Computed values

Calculations on an In atom (bonded to 6 O; 2.34 Å from the defect) at interstitial H (charge -1; as a hydroxyl; nearest metals In at 2.3 Å, Zn at 2.5 Å, In at 2.6 Å, Zn at 2.8 Å and In at 2.9 Å) in amorphous mixed oxide of indium, gallium and zinc in the atomic proportions 4:2:3 with LAK on r²SCAN geometries (remark: such values missed their lab check, which had only other elements; a learned potential made the glass; metals trap two of the electrons, and in HSE06 such forms are almost never as stable as charge +1; includes a lasting rearrangement of the glass) yield a quadrupole coupling C_Q of ¹¹⁵In of 189 MHz. With HSE06 on r²SCAN geometries, we obtain for an In atom (bonded to 6 O at 2.12 to 2.31 Å) in amorphous mixed oxide of indium, gallium and zinc in the atomic proportions 4:1:1 (quenched structure 2, no defects) (remark: such values missed their lab check, which had only other elements; a learned potential made the glass) a quadrupole coupling C_Q of ¹¹⁵In of -198 MHz. With DFT (r2SCAN), we obtain for an In atom (bonded to 6 O at 2.09 to 2.50 Å) in amorphous mixed oxide of indium, gallium and zinc in the atomic proportions 3:1:1 (quenched structure 4, no defects) (remark: such values missed their lab check, which had only other elements; a learned potential made the glass; the sign means little, as η is near 1) a quadrupole coupling C_Q of ¹¹⁵In of 187 MHz and a field-gradient asymmetry η of 0.92. Calculations on an In atom (bonded to 6 O at 2.13 to 2.43 Å) in amorphous In-Ga oxide (In:Ga = 3:1) (defect-free, quenched sample 3) with DFT (r2SCAN) (remark: such values missed their lab check, which had only other elements; a learned potential made the glass) yield a quadrupole coupling C_Q of ¹¹⁵In of 115 MHz and a field-gradient asymmetry η of 0.74. With HSE06 on r²SCAN geometries, we obtain for an In atom (bonded to 5 O; to 4 O without the defect; 3.06 Å from the defect) at an O vacancy holding two H (charge +2; as one H on metal and a hydroxyl; the missing O was bonded to 4 In; nearest metals In at 1.9 Å, In at 2.2 Å, In at 2.3 Å, In at 2.3 Å and Zn at 3.5 Å) in amorphous InZnO_x (In/Zn = 1/1) (remark: such values missed their lab check, which had only other elements; a learned potential made the glass) a quadrupole coupling C_Q of ¹¹⁵In of 262 MHz. With HSE06 on r²SCAN geometries, we obtain for an In atom (bonded to 6 O; 3.58 Å from the defect) at an O vacancy (charge 0; the missing O was bonded to 2 In and 2 Zn; nearest metals In at 1.5 Å, Zn at 1.9 Å, In at 2.6 Å, Zn at 3.0 Å and Zn at 3.0 Å) in amorphous InZnO_x (In/Zn = 1/2) (remark: such values missed their lab check, which had only other elements; a learned potential made the glass) a quadrupole coupling C_Q of ¹¹⁵In of 129 MHz. With LAK on r²SCAN geometries, we obtain for an In atom (bonded to 6 O; 3.59 Å from the defect) at an O vacancy holding two H (charge 0; as two H on metals; the missing O was bonded to 3 In and 1 Ga; nearest metals Ga at 1.9 Å, In at 2.3 Å, In at 2.6 Å, In at 2.6 Å and Ga at 3.3 Å) in amorphous mixed oxide of indium, gallium and zinc in the atomic proportions 2:1:2 (remark: such values missed their lab check, which had only other elements; a learned potential made the glass; the sign means little, as η is near 1) a quadrupole coupling C_Q of ¹¹⁵In of 117 MHz. With LAK on r²SCAN geometries, we obtain for an In atom (bonded to 5 O; 3.81 Å from the defect) at an O vacancy (charge +2; the missing O was bonded to 3 In; nearest metals In at 1.9 Å, In at 2.2 Å, In at 2.6 Å, In at 3.5 Å and In at 3.7 Å) in amorphous In-Ga-Zn oxide (In:Ga:Zn = 10:1:1) (remark: such values missed their lab check, which had only other elements; a learned potential made the glass; the structure isn't a minimum in HSE06; includes a lasting rearrangement of the glass; the sign means little, as η is near 1) a quadrupole coupling C_Q of ¹¹⁵In of -201 MHz. Calculations on an In atom (bonded to 5 O; 2.79 Å from the defect) at interstitial H (charge -1; as H on metal; nearest metals Zn at 1.8 Å, In at 1.9 Å, In at 2.8 Å, Ga at 2.8 Å and In at 3.1 Å) in low-density amorphous structure of InGaZnO<sub>4</sub> at 5.24 grams per cubic centimetre with HSE06 on r²SCAN geometries (remark: such values missed their lab check, which had only other elements; a learned potential made the glass; usually not the lowest form at this charge) yield a quadrupole coupling C_Q of ¹¹⁵In of 133 MHz. With LAK on r²SCAN geometries, we obtain for an In atom (bonded to 5 O at 2.09 to 2.17 Å) in amorphous In-Ga-Zn oxide (In:Ga:Zn = 2:1:1) (defect-free, quenched sample 1) (remark: such values missed their lab check, which had only other elements; a learned potential made the glass) a quadrupole coupling C_Q of ¹¹⁵In of 355 MHz. Calculations on an In atom (bonded to 6 O; 3.25 Å from the defect) at interstitial H (charge -1; as a hydroxyl; nearest metals Ga at 2.4 Å, Ga at 2.5 Å, Ga at 2.5 Å, Ga at 2.7 Å and In at 3.3 Å) in amorphous mixed oxide of indium, gallium and zinc in the atomic proportions 1:3:2 with HSE06 on r²SCAN geometries (remark: such values missed their lab check, which had only other elements; a learned potential made the glass; it may ionize in a larger cell; metals trap two of the electrons, and in HSE06 such forms are almost never as stable as charge +1) yield a quadrupole coupling C_Q of ¹¹⁵In of -282 MHz. With r²SCAN with semicore states, we obtain for an In atom (bonded to 6 O at 2.13 to 2.20 Å) in amorphous InZnO_x (In/Zn = 5/1) (quenched structure 2, no defects) (remark: such values missed their lab check, which had only other elements; a learned potential made the glass) a quadrupole coupling C_Q of ¹¹⁵In of -84 MHz. Calculations on an In atom (bonded to 4 O; to 5 O without the defect; 2.44 Å from the defect) at an O vacancy (charge +2; the missing O was bonded to 3 In and 1 Zn; nearest metals Zn at 1.9 Å, In at 2.1 Å, In at 2.4 Å, In at 2.9 Å and In at 3.3 Å) in amorphous InZnO_x (In/Zn = 2/1) with DFT (r2SCAN) (remark: such values missed their lab check, which had only other elements; a learned potential made the glass; includes a lasting rearrangement of the glass) yield a quadrupole coupling C_Q of ¹¹⁵In of -248 MHz and a field-gradient asymmetry η of 0.50. Calculations on an In atom (with a share of the trapped electrons; neighbours O at 2.10, 2.10, 2.19 and 2.21 Å; nearest metal In at 2.78 Å; 2.6 Å from the defect) at an O vacancy holding one H (charge -1; as H on metal; the missing O was bonded to 3 In and 1 Zn; nearest metals Zn at 1.9 Å, In at 2.2 Å, In at 2.6 Å, In at 3.1 Å and Zn at 3.7 Å) in amorphous mixed oxide of indium, gallium and zinc in the atomic proportions 1:1:2 with HSE06 on r²SCAN geometries (remark: such values missed their lab check, which had only other elements; a learned potential made the glass; metals trap two of the electrons, and in HSE06 such forms are almost never as stable as charge +1; includes a lasting rearrangement of the glass) yield a quadrupole coupling C_Q of ¹¹⁵In of 217 MHz and a field-gradient asymmetry η of 0.25. With DFT (r2SCAN), we obtain for an In atom (bonded to 5 O; 2.71 Å from the defect) at interstitial H (charge -1; as a hydroxyl; nearest metals Ga at 2.3 Å, In at 2.5 Å, In at 2.7 Å, In at 2.7 Å and In at 2.9 Å) in amorphous InGaO_x (In/Ga = 1/1) (remark: such values missed their lab check, which had only other elements; a learned potential made the glass; metals trap two of the electrons, and in HSE06 such forms are almost never as stable as charge +1) a quadrupole coupling C_Q of ¹¹⁵In of -194 MHz and a field-gradient asymmetry η of 0.88. With HSE06 on r²SCAN geometries, we obtain for an In atom (bonded to 6 O at 2.09 to 2.40 Å) in amorphous In-Ga-Zn oxide (In:Ga:Zn = 2:2:1) (defect-free, quenched sample 4) (remark: such values missed their lab check, which had only other elements; a learned potential made the glass) a quadrupole coupling C_Q of ¹¹⁵In of 367 MHz. With LAK on r²SCAN geometries, we obtain for an In atom (bonded to 5 O; to 6 O without the defect; 2.37 Å from the defect) at an O vacancy (charge 0; the missing O was bonded to 4 In; nearest metals In at 1.6 Å, In at 1.8 Å, In at 2.4 Å, In at 2.5 Å and In at 3.7 Å) in amorphous In<sub>2</sub>O<sub>3</sub> (a-In<sub>2</sub>O<sub>3</sub>) (remark: such values missed their lab check, which had only other elements; a learned potential made the glass) a quadrupole coupling C_Q of ¹¹⁵In of 241 MHz. With LAK on r²SCAN geometries, we obtain for an In atom (bonded to 5 O; 2.52 Å from the defect) at interstitial H (charge -1; as a hydroxyl; nearest metals Zn at 2.4 Å, Zn at 2.5 Å, In at 2.5 Å, In at 2.9 Å and In at 3.3 Å) in amorphous mixed oxide of indium, gallium and zinc in the atomic proportions 5:1:3 (remark: such values missed their lab check, which had only other elements; a learned potential made the glass; it may ionize in a larger cell; metals trap two of the electrons, and in HSE06 such forms are almost never as stable as charge +1; includes a lasting rearrangement of the glass) a quadrupole coupling C_Q of ¹¹⁵In of 258 MHz. With HSE06 on r²SCAN geometries, we obtain for an In atom (with a share of the trapped electrons; neighbours O at 2.07, 2.15 and 2.27 Å; nearest metal Ga at 2.70 Å; 2.58 Å from the defect) at interstitial H (charge -1; as a hydroxyl; nearest metals In at 2.6 Å, Ga at 2.6 Å, In at 2.6 Å, Ga at 2.9 Å and Ga at 3.3 Å) in amorphous In-Ga-Zn oxide (In:Ga:Zn = 1:2:1) (remark: such values missed their lab check, which had only other elements; a learned potential made the glass; metals trap two of the electrons, and in HSE06 such forms are almost never as stable as charge +1; includes a lasting rearrangement of the glass) a quadrupole coupling C_Q of ¹¹⁵In of -478 MHz and a field-gradient asymmetry η of 0.48. With DFT (r2SCAN), we obtain for an In atom (bonded to 6 O; 3.93 Å from the defect) at an O vacancy holding one H (charge -1; as H on metal; the missing O was bonded to 2 In and 1 Ga; nearest metals Ga at 1.8 Å, In at 2.2 Å, In at 2.4 Å, Ga at 3.4 Å and Zn at 3.5 Å) in amorphous mixed oxide of indium, gallium and zinc in the atomic proportions 3:1:2 (remark: such values missed their lab check, which had only other elements; a learned potential made the glass; it may ionize in a larger cell; metals trap two of the electrons, and in HSE06 such forms are almost never as stable as charge +1; the sign means little, as η is near 1) a quadrupole coupling C_Q of ¹¹⁵In of 258 MHz and a field-gradient asymmetry η of 0.99. With LAK on r²SCAN geometries, we obtain for an In atom (bonded to 5 O and 1 H; to 6 O without the defect; 2.05 Å from the defect) at an O vacancy holding one H (charge +1; as H on metal; the missing O was bonded to 2 In, 1 Ga and 1 Zn; nearest metals In at 1.8 Å, Zn at 2.2 Å, Ga at 2.2 Å, In at 2.5 Å and Zn at 3.4 Å) in amorphous mixed oxide of indium, gallium and zinc in the atomic proportions 1:3:6 (remark: such values missed their lab check, which had only other elements; a learned potential made the glass; includes a lasting rearrangement of the glass) a quadrupole coupling C_Q of ¹¹⁵In of -196 MHz. With DFT (r2SCAN), we obtain for an In atom (bonded to 5 O; 3.36 Å from the defect) at an O vacancy holding one H (charge -1; as H on metal; the missing O was bonded to 2 In and 2 Ga; nearest metals Ga at 1.9 Å, Ga at 2.4 Å, In at 2.5 Å, In at 2.6 Å and In at 2.7 Å) in amorphous In-Ga oxide (In:Ga = 1:2) (remark: such values missed their lab check, which had only other elements; a learned potential made the glass; metals trap two of the electrons, and in HSE06 such forms are almost never as stable as charge +1) a quadrupole coupling C_Q of ¹¹⁵In of 293 MHz and a field-gradient asymmetry η of 0.84. With HSE06 on r²SCAN geometries, we obtain for an In atom (bonded to 6 O; 3.27 Å from the defect) at interstitial H (charge -1; as H on metal; nearest metals Ga at 1.8 Å, In at 2.0 Å, Zn at 2.4 Å, In at 2.5 Å and Ga at 2.8 Å) in amorphous mixed oxide of indium, gallium and zinc in the atomic proportions 3:2:1 (remark: such values missed their lab check, which had only other elements; a learned potential made the glass; usually not the lowest form at this charge; includes a lasting rearrangement of the glass) a quadrupole coupling C_Q of ¹¹⁵In of 275 MHz. With HSE06 on r²SCAN geometries, we obtain for an In atom (bonded to 5 O and 1 H; to 6 O without the defect; 2.18 Å from the defect) at an O vacancy holding two H (charge +2; as one H on metal and a hydroxyl; the missing O was bonded to 4 In; nearest metals In at 2.1 Å, In at 2.2 Å, In at 2.3 Å, In at 2.6 Å and In at 3.6 Å) in amorphous InGaO_x (In/Ga = 2/1) (remark: such values missed their lab check, which had only other elements; a learned potential made the glass; the sign means little, as η is near 1) a quadrupole coupling C_Q of ¹¹⁵In of 232 MHz.